With PBEsol ΔSCF on r²SCAN+rVV10 geometries, we obtain for a surface Cu atom (bonded to 9 Cu, and to 2 C of the adsorbate; level with the adsorbate-free surface's top heavy atom) beside intact adsorbed hexafluorobutadiene on clean (111) surface of copper (surface coverage 1.14 nm⁻²) (remark: its lab check passed, but had no case like this) a core-level Cu 2p3/2 binding energy (from the Fermi level, calibrated to one measured line) of 932.70 eV and a core-level Cu 2p3/2 binding-energy shift (relative to the substrate's own line) of -0.12 eV. Calculations on Si_N in wurtzite GaN (No. 186) (charge 0, spin 1/2, about C1 symmetry, nucleus: Ga with 3 N at 1.91 to 1.93 Å and 1 Si at 2.31 Å, 2.31 Å from the atom with the most spin) with PBEsol on HSE06 geometries yield a quadrupole coupling eQVzz/h of ⁶⁹Ga of 26.2 MHz and a net spin on the atom (in its Voronoi cell) of 0.136 electrons. Calculations on a step running parallel to [010] on Al-terminated (100) terraces of RuAl (No. 221) ((301) vicinal model, 8.9 Å terrace width, non-reconstructed one-layer step, energetically preferred edge termination in PBEsol halfway between the chemical potential limits, 6-coordinate Al as its lowest-coordinated atom, aluminum surplus of 0.5 atoms per edge repeat referenced to crystal and terraces) with DFT (PBEsol) (remark: the same calculation in r2SCAN+rVV10 missed its lab check) yield a step formation energy per period (chemical potentials midway between the pure elements' limits) of 962 meV, a step formation energy per length (chemical potentials midway between the pure elements' limits) of 323.2 meV/Å, a step formation energy per period (Ru-rich, at pure Ru's chemical potential) of 1270 meV and a step formation energy per period (Al-rich, at pure Al's chemical potential) of 655 meV. With CCSD(T)//ωB97X-D3(BJ), we obtain for e + OsO₂F → F + OsO₂+ + 2e (dissociative ionization, gas phase) (remark: not checked against measurements; some of this molecule's thresholds have a large triples correction) a thermochemical threshold energy at 0 K of 14.82 eV. Calculations on interstitial Mn in diamond cubic Si (Fd-3m) (charge +1, spin 2, about C3v symmetry) with HSE06 hybrid DFT yield a net spin on all the Mn atoms of 3.76 electrons and a net spin on all the Si atoms of 0.24 electrons. With r2SCAN meta-GGA, we obtain for an O atom (bonded to 4 In at 2.05 to 2.29 Å) in amorphous In2O3 (defect-free, quenched sample 3) (remark: such values missed their lab check; a learned potential made the glass) a quadrupole coupling C_Q of ¹⁷O of -1.89 MHz and a field-gradient asymmetry η of 0.35. Calculations on Si_Ga–N_O in beta-Ga₂O₃ (No. 12) (lowest-energy configuration for each charge state) with r2SCAN meta-GGA (remark: the pair may not be bound; its two charges lie on unlike sites or axes; not checked against measurements) yield a transition level above valence band (+1/0) of 1.16 eV, a pressure coefficient of the transition level's height above the valence band (+1/0) of -2 meV/GPa and a pressure coefficient of the transition level's depth below the conduction band (+1/0) of 47 meV/GPa. Calculations on a Hf atom (bonded to 6 O at 2.04 to 2.30 Å; 0.9 Å into the orthorhombic Hf0.5Zr0.5O2 from the interface) in a stack of orthorhombic Hf0.5Zr0.5O2(100) on amorphous SiO2 with PBEsol ΔSCF on HSE06 geometries (remark: atoms' shifts narrowly missed their lab check; one small model of the interface; the alloy is an ordered stand-in; the frozen core made Hf's shifts 21% too large in test molecules) yield a core-level Hf 4f binding-energy shift (relative to the mean line inside the orthorhombic Hf0.5Zr0.5O2) of 0.54 eV, an initial-state part of the Hf 4f shift (relative to the mean line inside the orthorhombic Hf0.5Zr0.5O2) of 0.37 eV and a final-state (screening) part of the Hf 4f shift (relative to the mean line inside the orthorhombic Hf0.5Zr0.5O2) of 0.17 eV.